Simulation summary

Formula	Symmetry	Method	Energy relative to the Imma structure [meV/atom]
cubic barium metaplumbate	Pm-3m	DFT (PBE)	36.10